First-principles data

reaction Cu(P(CH3)3)(acac)* → Cu(acac)* + P(CH3)3* on Al-terminated θ-CuAl2(001) precovered with 2.7 CH3CH(CH2)CH3 per nm², 1.83 nm² cell, acac: acetylacetonate
functional: r2SCAN+rVV10//rev-vdW-DF2
remark: the same calculation in rev-vdW-DF2 missed its lab check on clean surfaces' barriers; the surface itself rearranges; a bond is so stretched that an adsorbate may be little more than its pieces; the layer rearranges into a higher form than its reference, and a lower one may exist; an adsorbed state may be short-lived; it may split as it lands; the saddle has no imaginary mode on a rigid slab; the search may have missed a lower arrangement of the layer; further bonds break past the saddle
reaction barrier measured from the adsorbed reactant: 1.05 eV

As-doped γ-InSe (space group R3m), 6.25% As on the Se sublattice, 1.1×10²¹ cm⁻³, 3D bulk layered phase, charge-neutral ordered dopants, site bonded to 3 In, lower half of its layer along z, undoped r2SCAN+rVV10 cell, 3m dopant site, no spin-orbit
functional: LAK on r2SCAN+rVV10 geometries
remark: the same calculation in HSE06 missed its lab check; another form is close in energy, and other methods may prefer it
optical mass for E ∥ c in the rigid-band model of the undoped crystal at matched hole density: 0.335 mₑ
optical mass for E ⊥ c in the rigid-band model of the undoped crystal at matched hole density: 1.39 mₑ

cubic diamond (C), sulfur–magnesium defect pair (S$_{C}$–Mg$_{C}$), charge +1, spin 1/2, about C3v symmetry, nucleus: C with 3 C at 1.47 to 1.59 Å and 1 Mg at 1.82 Å, with the most spin, mean of 3 alike
functional: DD-PBE0 on HSE06 geometries
isotropic ¹³C hyperfine coupling constant: 34.0 MHz
axial component b of the carbon-13 hyperfine tensor (A∥ = a + 2b): 21.9 MHz
Voronoi spin population of the atom: 0.177 electrons

SiO$_2$ on (001)-oriented Si (structure model 2), Si dangling bond (backed by three Si, a centre of the Pb family) with added F near the interface, 1.3 Å from interface 2 on the Si side
functional: HISS
remark: one site in one model; the site was built around H, so may be tight; a lower structure may be missing; not checked against measurements
binding energy of F relative to a free F atom (positive if bound), charge state 0 before and after binding: 5.49 eV
BE relative to gas-phase atomic F (E$_F$ − E$_V$ = 0 in Si, positive = favorable binding): 5.49 eV
binding energy referenced to a single F atom in vacuum (Fermi level midway between the Si VBM and CBM, positive for exothermic binding): 5.49 eV
binding energy E$_b$ with respect to a free F atom (E$_F$ at the Si CBM, E$_b$ > 0 if bound): 5.16 eV

6-atom magnesium nucleus on the clean monoclinic HfO$_2$($\bar{1}$11) surface, no chemical reaction with the support
functional: r2SCAN+rVV10
remark: this method missed its lab check; a larger cell may hold a lower, longer shape
ΔE(upright or heaped − flat-lying): 0.02 eV

low-cristobalite SiO$_2$(101) (single-silanol coverage: 4.9 nm⁻²), band of the bend of CH bonded to two C and Ru (mixed with the C-C stretch of CH bonded to two C and Ru; the highest in wavenumber of 5 such; 2 modes per cell) at the reacting site before the step O-Ru(C5H5)* + HCOOH → O-Ru(O2CH)* + CpH (earlier: RuCp2 binds at O-H and loses Cp as CpH), A$_{cell}$ = 1.6 nm²
functional: r2SCAN+rVV10
remark: such values missed their lab check in r2SCAN+rVV10
harmonic band position averaged over modes with intensities as weights: 1414 cm-1
ω$_{harm}$ (D in place of H): 1293 cm-1

10-cation-layer rutile (P42/mnm) TiO$_2$(001) slab in vacuum, 2×2 supercell, 3 × (O adsorbed as peroxide) per 84 Å² cell on each surface
functional: one-shot HSE06 on r2SCAN+rVV10 orbitals and geometries
remark: not checked against measurements; one-shot gaps come out too wide in this compound; the k-mesh can miss a band edge
electron affinity averaged over both surfaces: 3.83 eV
calculated VBM–CBM gap (counting any surface states): 3.84 eV

3C-SiC, gold at an interstitial site (Au$_{i}$)
functional: DD-RSH-CAM
remark: a lower state may be missing; a charge may not be stable; the guest may have taken a host atom's site; this method missed its lab check
most positive thermodynamically stable charge state: 3 e

single Zn-for-Ti substitution in the top atomic plane of the Si/Ti-terminated C54-TiSi$_2$(131) slab, c > b > a cell setting
functional: rev-vdW-DF2
signed vertical distance of Zn above the clean slab's top atoms: -0.34 angstrom
off-centre displacement of the zinc atom: 0.30 angstrom
nearest Zn–Si separation: 2.52 angstrom
nearest Zn–Ti separation: 2.89 angstrom
Zn Bader charge: 0.06 e
largest host-lattice atomic displacement u$_{max}$: 0.20 angstrom

gas-phase DEA to BCl$_3$(py) forming BCl$_2$(py)⁻ + Cl, py: pyridine
functional: CCSD(T)//ωB97X-D3(BJ)
remark: not checked against measurements
thermochemical threshold at 0 K: 2.81 eV

hydrogen-passivated Ge(100)-2×1 surface with one hydrogen atom on each dimer atom, etch step (*Ge)2(*GeH)GeH + NF2(g) → (*Ge)2(*GeH)Ge• + NHF2(g) (NF2• taking H), 1.28 nm² slab model
functional: HSE06-D3(BJ)//r2SCAN+rVV10 with a ωB97M-V cluster correction
remark: r2SCAN+rVV10 missed its lab check on barriers; semilocal DFT tends to lower or remove radicals' barriers
E$_a$ (from the adsorbed state): 0.52 eV
TS energy relative to isolated reactants: 0.40 eV
energy barrier for the back reaction from the adsorbed product complex: 0.82 eV
maximum energy increase from any state to any later state along the reaction path, counting desorption: 0.52 eV

grain-boundary diffusion of P along the (11$\bar{2}$4)[1$\bar{1}$00] symmetric tilt boundary of hcp Ru
functional: DFT-PBEsol
remark: the same calculation in r2SCAN missed its lab check
ΔE for moving the solute from its most stable bulk Ru site to the segregation site (negative = downhill): -2.22 eV

Pca2_1 Hf$_{0.5}$Zr$_{0.5}$O$_2$ (001) slab in vacuum (6 cation layers), P ∥ c, Hf/Zr layer-ordered, 1×2 supercell, passivated by 2 OH⁻ on the +P face and 2 H⁺ on the −P face, 2 Ga_Hf + 1 V_O per 53 Å², dopants in the top cation layer of the −P face
functional: PBEsol on r2SCAN+rVV10 geometries
remark: the same calculation in r2SCAN+rVV10 missed its lab check; includes a lasting rearrangement of the host; the doped film is only metastable with the dopants in the middle; includes a lasting rearrangement of the host with the dopants in the middle; includes a rearrangement of a face with the dopants in the middle
Ga segregation energy relative to the film center, negative when favorable: -0.732 eV per Ga

shorted thin-film capacitor of wurtzite-structured Ga$_{0.67}$Sc$_{0.33}$N(0001) with Al-terminated RuAl(001) as top and bottom electrodes, thickness 8 cation planes, zigzag-chain ordered alloy (minority cation), CsCl-type RuAl electrodes strained to the film's lattice, abrupt monodomain model, planes counted from the electrode P points away from
functional: r2SCAN+rVV10
remark: not checked against measurements
average cation Bader charge in cation layer 1: 1.67 e
average cation Bader charge in cation layer 2: 1.69 e
average cation Bader charge in cation layer 3: 1.70 e
average cation Bader charge in cation layer 4: 1.70 e
average cation Bader charge in cation layer 5: 1.70 e
average cation Bader charge in cation layer 6: 1.69 e

m-ZrO$_2$, yttrium–aluminum defect pair (Y$_{Zr}$–Al$_{Zr}$), charge -1, spin 1/2, about C1 symmetry, nucleus: O with 3 Zr at 2.11 to 2.17 Å and 1 O at 2.18 Å, 2.18 Å from the atom with the most spin
functional: r2SCAN on HSE06 geometries
remark: this charge is never the stable one
eQV_zz/h at the ¹⁷O nucleus: -5.61 MHz
Voronoi spin population of the atom: 0.409 electrons

CH$_3$OH* → CH$_3$* + OH* on CO/Ir(211) (CO precoverage = 9.1 nm⁻²), lateral cell area: 1.09 nm²
functional: optB88-vdW//rev-vdW-DF2
remark: not checked against measurements
reaction energy at infinite separation of the adsorbed species: 0.43 eV

SiH$_3$N(CH$_3$)$_2$ on the Si-terminated CoSi$_2$(111) surface with a precoverage of 4.0 Cp per nm², lateral cell area: 1.49 nm²
functional: RPBE//rev-vdW-DF2
remark: the layer has a lower arrangement that the search missed; a rough estimate, and no saddle
barrier to passage of the molecule through the surface layer, measured from the gas phase: 2.03 eV

vacuum-separated Hf$_{0.5}$Zr$_{0.5}$O$_2$ (101) slab containing 8 cation planes and constructed from the nonpolar orthorhombic structure (space group Pbcn), 2 H$_2$O adsorbed on each side of the slab per 41 Å² cell, Hf and Zr on alternating planes, indexed to a 4.9 × 5.7 × 5.2 Å bulk cell
functional: r2SCAN+rVV10
remark: not checked against measurements; it may have no barrier to the lower form; sensitive to the arrangement of H; only metastable
vacuum-level difference ΔE$_{vac}$ between the two sides (absolute value): 0.12 eV

cubic La$_2$O$_3$ (space group Ia$\bar{3}$), lanthanum-site tin (Sn$_{La}$), at the 8a Wyckoff position with 6 O nearest neighbours, average distance 2.45 Å
functional: DFT-r2SCAN
shortest Sn–O separation, defect charge +1: 2.15 angstrom
Sn off-site displacement, q = +1: 0.00 angstrom
shortest Sn–O separation, defect charge -1: 2.20 angstrom
Sn off-site displacement, q = -1: 0.29 angstrom
shortest Sn–O separation, defect charge -3: 2.46 angstrom
Sn off-site displacement, q = -3: 0.83 angstrom

wurtzite GaN (space group P63mc), Li on Ga's site next to P on N's site, charge +1, spin 1/2, about C1 symmetry, nucleus: Ga with 4 N at 1.92 to 2.00 Å, 3.03 Å from the atom with the most spin
functional: r2SCAN on HSE06 geometries
remark: this charge is never the stable one
⁶⁹Ga quadrupolar coupling constant C$_Q$: 20.7 MHz
Voronoi spin population of the atom: 0.002 electrons

zinc-blende GaAs (space group F-43m), Cu on Ga's site next to Si on Ga's site, in its lowest form at each charge
functional: DFT-r2SCAN
lowest principal value of the force dipole tensor at defect charge q = -1, Fermi level at the top of the valence band (positive when it dilates the crystal): -4.1 eV
intermediate principal value of the elastic dipole tensor (positive = expansive) for charge state -1, Fermi level at the VBM: -3.8 eV
maximum eigenvalue of the elastic dipole tensor P$_{ij}$ for q = -1 and E$_F$ = E$_{VBM}$ (positive = expansive): -3.8 eV

InN (space group P6_3mc) doped with 8.9×10²⁰ cm⁻³ of O replacing 2.78% of the N atoms, periodically repeated neutral dopants, lattice constants fixed at the undoped r2SCAN values, no SOC
functional: LAK on r2SCAN geometries
remark: not checked against measurements
Fermi level relative to the conduction band minimum in the rigid-band model of the undoped host with the same number of electrons: 1.516 eV
density of states at E$_F$ with the host bands unperturbed and E$_F$ shifted to give the same electron concentration: 1.6e+21 per eV per cm³

MgZn7Se8 (space group F-43m), B on Se's site, an ordered alloy, on the 16e site with 4 Zn neighbours at a mean 2.47 Å, with the pure elements as reservoirs
functional: DFT-HSE06
remark: not checked against measurements
midgap formation energy: 6.25 eV
favored charge state for the Fermi level at the gap center: -1 e
formation energy (charge +3, Fermi level at VBM): 3.41 eV
formation energy (charge +1, Fermi level at VBM): 5.29 eV
formation energy (charge 0, Fermi level at VBM): 6.31 eV
formation energy (charge -1, Fermi level at VBM): 7.50 eV

wurtzite AlN (space group P63mc), C on N's site next to Mg on Al's site, charge 0, spin 1, about Cs symmetry, nucleus: N with 4 Al at 1.87 to 1.92 Å, 3.11 Å from the atom with the most spin, mean of 2 alike
functional: PBEsol on HSE06 geometries
remark: the ground state is unsure
¹⁴N isotropic hyperfine coupling constant: 1.20 MHz
¹⁴N anisotropic hyperfine constant b (A∥ = a + 2b): 1.87 MHz
¹⁴N nuclear quadrupole coupling constant: 0.41 MHz
Voronoi spin population of the atom: 0.068 electrons

the reaction NH3* → NH2* + H* on Rh(111) precovered with 2.5 Me-amd per nm², 1.57 nm² cell, Me-amd: N,N'-dimethylacetamidinate
functional: RPBE//rev-vdW-DF2
reaction barrier measured from the adsorbed reactant: 1.24 eV
reverse barrier referenced to the products adsorbed separately: 1.21 eV
E$_{TS}$ − E(gas-phase reactant): 1.19 eV

the gas-phase ligand exchange SnH3Cl + BH3 → SnH4 + BH2Cl
functional: ωB97M-V//ωB97X-D3(BJ)
Eckart tunneling coefficient of the highest-lying transition state at 100 °C: 1
Eckart tunneling coefficient of the highest-lying transition state at 200 °C: 1
Eckart tunneling coefficient of the highest-lying transition state at 300 °C: 1
Eckart tunneling coefficient of the highest-lying transition state at 400 °C: 1

C$_2$H$_5$* on (CH$_3$)$_3$CN-precovered Mo(110), 2.9 (CH$_3$)$_3$CN nm⁻², lateral cell area: 1.75 nm²
functional: rev-vdW-DF2
shortest C–Mo bond length between adsorbate and surface: 2.26 angstrom
shortest H–Mo bond length between adsorbate and surface: 2.10 angstrom
largest C-H bond length inside the adsorbate: 1.15 angstrom
adsorbate C–C bond length: 1.52 angstrom

clean wurtzite ZnO(10$\bar{1}$0), ordered monolayer of the phosphonic acid C11H25O4P (R-PO(OH)2 → RPO3H* + H*, R = 11-hydroxyundecyl, H* on a surface anion), 2.39 × 10¹⁴ molecules/cm², 2 per cell
functional: BEEF-vdW on rev-vdW-DF2 geometries
remark: not checked against measurements; protons moved, so the layer isn't quite the equation's product
per-molecule reaction energy ΔE$_r$ (from the uncoated surface and gaseous reactant, ΔE$_r$ < 0 favorable): -3.63 eV

trigonal vanadium nitride (V$_2$N) (space group P$\bar{3}$1m), diffusion of interstitial gallium
functional: DFT-r2SCAN
Bader charge of Ga in the lowest-energy configuration: -0.99 e
magnetic moment of Ga in the lowest-energy state: 0 μ_B
ΔV$_{rel}$ (ground state): 17.5 Å^3
shortest Ga-V distance in the lowest-energy state: 2.20 angstrom

alpha-Al$_2$O$_3$ (space group R$\bar{3}$c), aluminum-site technetium (Tc$_{Al}$), most stable configuration of each charge state
functional: DD-r2SCAN
remark: not checked against measurements
trap level E$_t$ − E$_v$ (0/1-): 6.63 eV
pressure coefficient of the energy separation from the VBM up to the (0/-1) level: 12 meV/GPa
linear pressure coefficient of E$_{CBM}$ − ε(0/-1): 38 meV/GPa

W(110)/m-HfO$_2$(010)/W(110) stack with 5.6 extra O atoms per nm², W atom (bonded to 2 O at 1.96 to 2.19 Å and 8 W at 2.71 to 3.31 Å; bonded to the added O; in the electrode's outer plane) at interstitial O (1.3 Å outside the electrode's outer plane) in a stack
functional: LAK ΔSCF on r2SCAN geometries
remark: atoms' shifts narrowly missed their lab check; one small model of the interface
W 4f7/2 core-electron binding energy (CEBE) from the Fermi level, with one-line calibration to experiment: 31.79 eV
shift in the tungsten 4f binding energy from its average in the interior of the electrode in the structure without the defect: 0.64 eV

H$_3$PO$_4$-promoted hydrolysis of the Si-O linkage of Si(OH)F$_2$-OH in water, associative attack at 1 molar etchant, with 3 more water molecules included explicitly
functional: PBE0-D3(BJ)/SMD//B3LYP-D4
remark: this method missed its lab check
activation free energy from the separated reactants to the first transition state (Si–O bond formation) at 25 °C: 37.3 kJ mol⁻¹
relative Gibbs energy of intermediate 1 (adduct, 25 °C, separated reactants = 0): 32.9 kJ mol⁻¹
ΔG‡(TS2, H transfer) measured from the separated reactants at 25 °C: 31.6 kJ mol⁻¹
Gibbs free energy of the third intermediate (adduct) relative to the separated reactants at 25 °C: 24.1 kJ mol⁻¹
Gibbs free energy of the fourth transition state (Si-O bond cleavage) relative to the separated reactants at 25 °C: 29.9 kJ mol⁻¹
Gibbs free energy change from the separated reactants to the product complex at 25 °C: 3.3 kJ mol⁻¹